CoCl2 (10-14) with one CoCl2 unit added, reaction Co(C2H5)2* → Co(C2H5)2(g) at the added Co atom (originally bonded to 4 Cl), lateral cell area of 1.49 nm² by r2SCAN+rVV10 (remark: not checked against measurements; another spin state is close in energy) → desorption energy (E_des) of the etch product 1.97 eV
amorphous In-Zn oxide (In:Zn = 2:1), O atom (bonded to 2 In and 2 Zn at 1.97 to 2.24 Å), defect-free, quenched sample 3 by LAK on r2SCAN geometries (remark: such values missed their lab check; a learned potential made the glass; the sign means little, as η is near 1) → nuclear quadrupole coupling constant C_Q of ¹⁷O 1.75 MHz
Ir(111) surface with a 1/4 ML (2×2) oxygen overlayer in fcc hollow sites, C atom (bonded to 3 H and C) of intact adsorbed (1,5-cyclooctadiene)(ethylcyclopentadienyl)iridium, at a coverage of 0.98/nm² by PBEsol ΔSCF on r2SCAN+rVV10 geometries (remark: not checked against measurements; the hole is probably overscreened in this small cell) → core-level C 1s binding-energy shift (relative to C bonded to 3 H and C in gaseous Ir(EtCp)(cod), after adding the adsorbate-free surface's work function) 0.26 eV
zinc blende GeSi (F-43m, cubic), O at the Ge position, ordered model, charge -1, 1 unpaired electron, O relaxed off the site, like an interstitial beside a vacancy, no free-carrier scattering, 1e20 defects/cm³, 300 K, relaxation-time approximation by HSE06 (partly with r2SCAN force constants) + T-matrix and Boltzmann transport (remark: the same calculation in r2SCAN missed its lab check on dopants that give free carriers; leaves out scattering by the defect's spin or reorientation; from a small supercell, whose images affect the defect strongly; the real, disordered material conducts heat much less well) → frequency below which phonons carry 50% of the heat 1.2 THz, cutoff phonon mean free path for 50% accumulation of κ_lat 820 nm
reaction Ti(N(CH3)2)2Cl2* → Ti(N(CH3)2)Cl2* + N(CH3)2* on Si-terminated C54-TiSi2(111) precovered with 13.9 H per nm², simulation cell of 1.36 nm² in the surface plane by RPBE//rev-vdW-DF2 (remark: the surface itself rearranges; the layer rearranges into a higher form than its reference, and a lower one may exist; may include a further rebuilding of the surface; getting through the layer probably has a higher barrier; it binds differently on the clean surface) → coverage-induced shift of the transition-state energy from its clean-surface value, both relative to the gas phase 1.56 eV
clean (111) surface of rhodium, N atom (bonded to 2 C and Al, and to Rh of the surface; one of 3 alike) of intact adsorbed Al(NMe2)3, at a coverage of 1.01/nm² by r2SCAN on r2SCAN+rVV10 geometries → net Bader charge of the nitrogen atom in the ground state -1.35 e, net Bader charge of the core-ionized nitrogen atom, core-hole charge included -1.26 e, extra electrons in the adsorbate's Bader volumes with the core hole relative to the ground state (overestimate of charge transfer) 0.62
substitutional Ga on an Al site near the amorphous Al2O3/amorphous InGa3Zn2O8 interface, interface 1, depth 5.1 Å into a-Al2O3, 6 oxygen neighbors by DFT-HSE06 (remark: one site in one model; this method missed its lab check) → A_iso(17O) of the atom with the highest spin population, q = +1 -46.0 MHz
initially bare Pd(111), after adsorbing 5.1 O per nm², reaction H2O(g) → O(surface) + H2(g), 0.79 nm² cell by r2SCAN+rVV10 (remark: this method missed its lab check; a rebuilt layer, which a real surface needn't reach; its electronic state is in doubt; r2SCAN+rVV10's magnetism here may be an artefact) → mean energy of reaction for building up this coverage from zero 1.17 eV
bare (01-12) face of alpha-phase Fe2O3, reaction Fe* + Hhfac(g) → Fe(hfac)* + H* (on O) at a top Fe atom (originally bonded to 5 O), lateral cell area of 1.35 nm² by rev-vdW-DF2//r2SCAN+rVV10 (remark: not checked against measurements) → ΔE of ligand uptake -1.69 eV
substitutional Bi on the Cu site in amorphous Cu50Ta50, average over sites by RPBE on r2SCAN geometries (remark: not checked against measurements; a learned potential made the glass; only 1 site gave a value; sites were chosen for an easy hop of the host's atom) → binding energy with an adjacent copper vacancy, positive when binding is favorable 0.12 eV, jump barrier into an adjacent copper vacancy 0.79 eV
4H-silicon carbide, pair made of vanadium at the Si position and a H interstitial, hexagonal Si site, spin moment 2 μB in charge state 0 and 1 μB in charge state -1, metastable in charge state 0 by DD-r2SCAN + one-dimensional multiphonon theory with HSE06 coupling (remark: a lower electronic state was found; one vibration describes it poorly; such values missed their lab check badly, and real capture can be far faster) → electron-capture cross section of the 0 charge state at 300 K, direct multiphonon process 4e-14 cm²
reactant complex of the gas-phase ligand exchange AlH(CH3)2 + Al(N(CH3)2)3 → AlH(N(CH3)2)(CH3) + Al(N(CH3)2)2(CH3), spin multiplicity 1 by r2SCAN-D4//ωB97X-D3(BJ) (remark: not checked against measurements) → relative enthalpy at 298 K (vs. separated reactants) -175.5 kJ/mol
β-Si3N4(10-10) with NH2 and NH coverages of 4.5 and 4.5 nm⁻², band of the Si-N stretch of NH bonded to Hf and Si (one mode per cell) at the reacting site after the step N-H* + Hf(NMe2)4 → N-Hf(NMe2)3* + HNMe2, lateral cell size 1.3 nm² by DFT-PBEsol (remark: the product may have lower forms) → average bond length for the stretching mode 1.701 Å
ring Si(OH)2O(SiH2O)2 (cluster model of strained SiO2), Si-O bond of Si(OH)2-O, hydrolysis in water assisted by NH3, plus 3 explicit H2O, etchant conc. 1 M, proceeding associatively by LC-ωPBE-D3(BJ)/SMD//B3LYP-D4 (remark: this method missed its lab check) → ΔG‡(25 °C, largest rise from reactants or any earlier minimum) 50.3 kJ/mol, log10 of the reaction rate per bond in 1/s from the Eyring equation at 25 °C with 1 M etchant 4.0
SiO2/4H-SiC(11-20) stack, Si atom (bonded to 2 O at 1.64 to 1.68 Å, 1 C at 1.94 Å and 1 Si at 2.52 Å; 1.5 Å from the defect's centre; 0.9 Å into the amorphous SiO2 from the interface) at an O vacancy (charge 0; 2.2 Å into the amorphous SiO2 from the interface) in a stack by PBEsol ΔSCF on HSE06 geometries (remark: atoms' shifts narrowly missed their lab check; one small model of the interface; the frozen core made Si's shifts 12% too large in test molecules) → Si 2p core-level shift relative to the same atom in the defect-free structure -0.39 eV, Si 2p chemical shift due to initial-state effects, relative to the same atom in the defect-free system 0.07 eV, core-hole screening contribution to the Si 2p shift with respect to the same atom in the absence of the defect -0.46 eV
unsupported (010) nanosheet comprising 2 cationic layers of orthorhombic Pca21-ZrO2, top and bottom surfaces each losing 2 O per 27 Å² cell and gaining 2 F per O lost, polar direction c by one-shot HSE06 on r2SCAN+rVV10 orbitals and geometries (remark: not checked against measurements; it may have no barrier to the lower form; only metastable; the k-mesh can miss a band edge) → ionization energy averaged over both surfaces 11.11 eV, EA (average of both surfaces) 4.30 eV, calculated band gap Eg (counting any surface states) 6.8 eV
amorphous In-Ga-Zn oxide (In:Ga:Zn = 1:1:2), O atom (bonded to 1 Ga and 3 Zn at 1.85 to 2.15 Å), defect-free, quenched sample 8 by r2SCAN with semicore states (remark: such values missed their lab check; a learned potential made the glass) → nuclear quadrupole coupling constant C_Q of ¹⁷O 2.66 MHz
the reaction [CH3][N]1[Si]2[N]([CH3])[C]12[CH3]* → cyclo[C(CH3)(NCH3)N(CH3)Si]* on Ni/Si-terminated NiSi(010) (axes b < a < c) by harmonic transition-state theory on r2SCAN+rVV10//rev-vdW-DF2 (remark: the same calculation in rev-vdW-DF2 missed its lab check on barriers; further bonds break past the saddle) → log10 of the forward rate coefficient in s⁻¹ at 200 °C 8.7, log10 of the forward rate coefficient in s⁻¹ at 300 °C 9.3, log10 of the forward rate coefficient in s⁻¹ at 400 °C 9.7
self-trapped holes (a peroxide at charge +2) in amorphous Ga-Zn oxide (Ga:Zn = 1:5), localized within a few Å of a VBM O site, initially bonded to Ga (1.89 Å), Zn (2.02 Å), Zn (2.08 Å) and Zn (2.16 Å), EF = E_CBM, vs. the perfect film by HSE06 (relaxed in HSE06) (remark: a learned potential made the glass; not checked against measurements, and a related check on crystals missed; one site in one model; includes a lasting rearrangement of the glass; a lower form of another sort isn't counted) → charged-state formation energy (q = +1) 2.44 eV
heavily doped GaSb (F-43m) with 3.12% substitution of Ga by Zn ([Zn] = 5.5×10²⁰ cm⁻³), periodic impurities in the neutral charge state, lattice vectors from r2SCAN+rVV10 before doping by DFT-r2SCAN (remark: not checked against measurements) → calculated shift in band-gap energy when only the dopants' lattice strain is included 0.014 eV
transfer of one chlorine atom from AlCl3* to the surface, leaving AlCl2*, on F-modified IrAl(110) (Al/Ir-terminated, 9.8 preadsorbed F/nm²), simulation cell of 1.02 nm² in the surface plane by r2SCAN+rVV10//rev-vdW-DF2 (remark: the same calculation in rev-vdW-DF2 missed its lab check on clean surfaces' barriers; the layer has a lower arrangement that the search missed; the surface itself rearranges; counts from the reactant's rearranged layer; the search may have missed a lower arrangement of the layer; may include a further rebuilding of the surface; it binds differently on the clean surface; the clean surface's value is doubtful) → coverage-induced shift of the transition-state energy from its clean-surface value, both relative to the gas phase -0.39 eV
dissociation of adsorbed H2O into OH* and H* on Ru(0001) bearing 1.3 hexafluoroacetylacetonate per nm², 1.59 nm² cell, hfac: hexafluoroacetylacetonate by optB88-vdW//rev-vdW-DF2 (remark: the same calculation in rev-vdW-DF2 missed its lab check on clean surfaces' barriers; the barrier may be too high, as the path starts above the reactants' lowest state) → activation energy from the adsorbed reactant 1.39 eV, reverse activation barrier from the separately adsorbed products 1.42 eV
purple plague (Fm-3m, cubic), S interstitial, ground-state site, S displaces host Au from its site, 4-fold Al coordination, ejected Au off the lattice by DFT-r2SCAN (remark: rough, from a coarse k-mesh) → defect relaxation volume 16.9 Å^3
pentatitanium trisilicide (P63/mcm, hexagonal), In at the Si position, element-rich limits at μi = μi(pure element) or where a vacancy formation energy reaches zero, other compounds neglected by PBEsol on r2SCAN geometries (remark: not checked against measurements) → dissolution energy of In from bulk In (Ti-rich) 0.12 eV, dissolution energy of In from bulk In (Si-rich) 2.36 eV